HSE06 hybrid DFT gives a Si vacancy near the interface of SiO2 on Si(111) (7.8 Å into the Si from interface 2, at a site bonded to 4 Si) (remark: one site in one model; a nearby site is lower; a lower state of another sort isn't counted; this method missed its lab check; includes rebonding) a vertical level above valence band of Si (charge -1 to -2) of 1.41 eV, a relaxation energy after the vertical transition (charge -1 to -2) of 0.41 eV, a vertical level above valence band of Si (charge -2 to -1) of 0.76 eV, a relaxation energy after the vertical transition (charge -2 to -1) of 0.24 eV and a mass-weighted displacement ΔQ between the charge states (-1/-2) of 8.2 amu^½ Å.